Calculated properties

[DFT (r2SCAN)] Sm3MnFe2O9 (space group P1, No. 1): enthalpy of formation = -2.83 eV atom⁻¹
[PBEsol, Reuss's bound at 300 K] K2MgF4 (space group I4/mmm): PBEsol-calculated K_Reuss at 300 K = 42.5 GPa
[DFT-PBE] Sc3Mg (space group P6_3/mmc, No. 194): magnetization M = 0.21 μ_B/atom
[DFT-PBE] LaRhAsO (space group P4/nmm, No. 129): theoretical density = 7.51 g/cc, decomposition energy (negative if stable) = -71 meV/atom, atomisation energy per atom = 5.99 eV atom⁻¹, electronic DOS g(EF) = 0.61 per eV per atom
[DFT (r2SCAN)] GdRh3 (space group R-3m): maximum magnetic moment on an individual atom = 7.08 μB, μ_0M_s = 1.16 T, absolute spin polarisation at the Fermi level = 8 %, ferromagnetic stabilization energy relative to the lowest competing magnetic order = 7 meV per magnetic atom
[DFT-PBE] SrLaDyMgS5 (space group Cmc21): theoretical density = 4.49 g/cc, decomposition energy (negative if stable) = 26 meV/atom
[the RPA on formation and cohesion (on PBEsol's orbitals)] colquiriite LiCAF: ACFDT-RPA formation energy = -3.78 eV atom⁻¹, cohesive energy in the random-phase approximation = 4.86 eV atom⁻¹
[r2SCAN+U] K2FeVO4 (space group I-4, No. 82): volume per atom = 15.7 Å3/atom